Simulation summary

Task: estimate the r2SCAN meta-GGA result for the point defect Li_Ru in FeSi-type ruthenium monosilicide (1 in every 16 substituted).
Answer: substitution energy 0.60 eV

Task: estimate the r2SCAN meta-GGA result for Bi substituting for Si in hexagonal WSi2 (space group P6222) (1 in 18).
Answer: substitution energy 5.27 eV

Task: estimate the rVV10 result for the point defect Sb_Se (site 3 of 3) in Hf₃Sn₂S₇Se₃ (space group P3m1) (1 in every 9 substituted).
Answer: substitution energy 1.39 eV

Q: What does GAM give for the point defect Cr_Mg in magnesia (1 in every 27 substituted)?
A: The substitution energy is 2.69 eV.

Task: estimate the HSE06 hybrid DFT result for Se substituting for S in Rh3Bi2S2 (space group I213) (1 in 8) (remark: doubtful: the cells may differ in a second way, such as a distortion that only some of them made, so their differences needn't come from the stated change).
Answer: substitution energy -0.04 eV

Q: What does r2SCAN meta-GGA give for P substituting for Se in Hg4SSe2Te (space group Pmm2) (1 in 8)?
A: The substitution energy is 1.18 eV.

Task: estimate the r2SCAN meta-GGA result for the point defect Pt_Ir in Ru₄Ir (space group R3̄m) (1 in every 7 substituted).
Answer: substitution energy 0.13 eV

Q: What does DFT (PBEsol) give for the point defect S_Ga (3-fold site) in iron trigallide (space group P4₂/mnm) (1 in every 24 substituted)?
A: The substitution energy is 0.42 eV.

Q: What does DFT (PBEsol) give for the point defect Ca_Ba in hexagonal perovskite barium nickelate (1 in every 6 substituted)?
A: The substitution energy is 0.73 eV.

Task: estimate the HSE06 hybrid DFT result for P substituting for Po in NaLiPo (space group P4/nmm) (1 in 8) (remark: doubtful: it includes the strain energy of another functional's geometry).
Answer: substitution energy 2.54 eV

Task: estimate the optB88-vdW result for Nb substituting for Al in C11b Cr2Al (space group I4/mmm) (1 in 9).
Answer: substitution energy 0.52 eV

Task: estimate the DFT-LDA result for the point defect W_Ge in argutite (germanium oxide) (1 in every 16 substituted) (remark: doubtful: it includes the strain energy of another functional's geometry).
Answer: substitution energy 0.61 eV

Q: What does optPBE-vdW give for the point defect Ga_Zn in barium zinc pyrophosphate (space group P1̄) (1 in every 4 substituted) (remark: doubtful: it includes the strain energy of another functional's geometry)?
A: The substitution energy is 1.42 eV.

Q: What does r2SCAN+SOC give for the point defect Ga_Pb (site 1 of 2) in Pb₂ZrNbO₆ (space group R3m) (1 in every 8 substituted) (remark: doubtful: it includes the strain energy of another functional's geometry)?
A: The substitution energy is -0.73 eV.

Q: What does HSE06 hybrid DFT give for the point defect Se_O (4-fold site) in bridgmanite (magnesium metasilicate) (space group Pnma) (1 in every 24 substituted)?
A: The substitution energy is 8.56 eV.

Q: What does vdW-DF-C09 give for the point defect Cu_Au in PdAu (space group C2/m) (1 in every 18 substituted) (remark: doubtful: it includes the strain energy of another functional's geometry)?
A: The substitution energy is 0.02 eV.